Task: estimate the DD-r²SCANH result for a lead-on-zirconium substitution in Ruddlesden-Popper Ba2ZrO4 (1 of 5 replaced).
Answer: theoretical maximum gap around the Fermi energy 5.529 eV and theoretical occupied-unoccupied gap 5.529 eV

Task: estimate the DFT-r2SCAN result for a gallium-on-silicon substitution in monoclinic Lu2GeSiO7 in No. 8 (1 of 4 replaced).
Answer: net μ_spin per cell 1 Bohr magnetons and highest spin magnetic moment among all atomic sites 0.614 Bohr magnetons

As measured, BaCuO2 (Im-3m) has a bulk modulus of 114 GPa.
Q: What does SevenNet-0 (machine-learned potential) give for tetragonal BaCuO2 in No. 123?
A: The incompressibility is 94 GPa.

Task: estimate the DFT-PBEsol result for MoSi2-type Zr2Cu(110) surface (11.3-Å-thick slab).
Answer: electron work function 3.91 eV

Q: What does DFT (LDA) give for orthorhombic RbPS3(110) surface in No. 71 (5.4-Å-thick slab)?
A: The CBM depth below vacuum is 3.31 eV.

Q: What does PET-MAD-S 1.6 (machine-learned potential) give for tetragonal TaPd2 in No. 139?
A: The lowest optical phonon frequency at Γ (imaginary shown as negative) is 128.0 1/cm.

Task: estimate the MS1 result for orthorhombic Ca6Ir6AlGa2 in No. 71 (remark: doubtful: it includes the strain energy of another functional's geometry).
Answer: heat of formation -0.48 eV atom⁻¹

Task: estimate the DFT-r2SCAN result for rhombohedral Ti2In2N(10-11) surface in No. 166 (8.1-Å-thick slab).
Answer: theoretical bandgap 0.00 eV

Task: estimate the DFT-r2SCAN result for the neutral oxygen interstitial in hexagonal HfNb2AlC2 in No. 194 (48 atoms/cell).
Answer: DOS near EF (about ±0.4 eV) 0.291 states/eV per atom

Q: What does MACE-MPA-0+D3(BJ) (machine-learned potential) give for orthorhombic BaSr2O3(100) surface in No. 71 (3.7-Å-thick slab)?
A: The surface energy is 0.97 J/m2.

Q: What does DFT-HSE06 give for monoclinic CsTlF2(001) surface in No. 12 (10.8-Å-thick slab)?
A: The surface energy is 0.28 J/m2.

Q: What does SevenNet-l3i5 (machine-learned potential) give for monoclinic Mg2Pd5Ag5 in No. 12?
A: The Debye temperature (elastic) is 236.2 K.